{"formula": "In2TiY2", "sg": "No. 71", "xc": "SevenNet-l3i5 (machine-learned potential)", "frequency of the lowest Γ-point optical mode (negative values denote imaginary frequencies) [cm-1]": 46.18}
{"formula": "Rb3KI8", "sg": "Cm", "xc": "r2SCAN", "VRH shear modulus G [GPa]": 2.57, "polycrystalline Young's modulus (Hill) [GPa]": 7.04, "Hill-averaged Poisson ratio": 0.369, "longitudinal acoustic velocity (polycrystalline average) [km s⁻¹]": 1.863, "polycrystalline shear wave velocity [km s⁻¹]": 0.849}
{"formula": "MoReS3Te", "sg": "P3m1", "xc": "PBEsol", "DOS within ~0.2 eV of EF [states/eV per atom]": 0.409}
{"formula": "HfNa2Br6", "sg": "No. 12", "xc": "DD-RSH-CAM+SOC", "computed minimum direct band gap [eV]": 5.754}
{"formula": "Cu2Te", "sg": "No. 12", "xc": "rev-vdW-DF2", "DOS within ~0.2 eV of EF [states/eV per atom]": 0.255}
{"formula": "Rb2ZnSnTe4", "sg": "I-42m", "xc": "PET-OMAD-S (machine-learned potential)", "E_form [eV per atom]": -0.61}
{"formula": "CsRbK2O4", "sg": "C2", "xc": "r2SCAN", "average nearest-neighbor distance around Cs (CN = 6) [Å]": 2.923, "average nearest-neighbor distance around Rb (CN = 6) [Å]": 2.809}
{"formula": "LaTlTe2", "sg": "No. 160", "xc": "PBEsol", "frequency of the lowest Γ-point optical mode (negative values denote imaginary frequencies) [cm-1]": 44.56, "lattice thermal conductivity at room temperature, averaged over x, y and z [W/mK]": 0.655, "lattice thermal conductivity perpendicular to the c axis at room temperature [W/mK]": 0.716, "c-axis component of the lattice thermal conductivity tensor at room temperature [W/mK]": 0.534, "directionally averaged lattice thermal conductivity at room temperature without isotope scattering [W/mK]": 0.655}
{"formula": "Au2IrIn3", "sg": "No. 123", "case": "at the lattice parameters of Mg3IrAu2", "xc": "r2SCAN+D3(BJ)-ATM", "computed energy band gap [eV]": 0.00}
{"formula": "vacancy-ordered double perovskite ZrCs2Br6", "xc": "MS-PBEl", "volume [Å^3/atom]": 42.4}
{"formula": "InGa2NSb2", "sg": "No. 44", "xc": "HSE06", "Debye temperature derived from elastic moduli [K]": 290.9}
{"formula": "MoTiW2Te8", "sg": "No. 187", "case": "uniaxially strained by -1.5% along [11-20]", "xc": "rVV10", "frequency of the lowest Γ-point optical mode (negative values denote imaginary frequencies) [cm-1]": 13.35}
{"formula": "PbCaCl4", "sg": "No. 123", "xc": "PBEsol", "frequency of the lowest Γ-point optical mode (negative values denote imaginary frequencies) [cm-1]": 52.22, "average electronic part of the relative permittivity": 4.023, "static refractive index n(0) averaged over directions": 2.006, "refractive index difference ne − no": -0.005}
{"formula": "RuTiSr2O6", "sg": "No. 87", "case": "at p = 20 GPa", "xc": "HSE06", "computed energy band gap [eV]": 0.00}
{"formula": "ZnAu2Y3", "sg": "No. 123", "xc": "MN15-L", "DOS within ~0.2 eV of EF [states/eV per atom]": 0.767}
{"formula": "Sb2AlP2As", "sg": "No. 164", "xc": "optB86b-vdW", "E_form [eV per atom]": -0.03}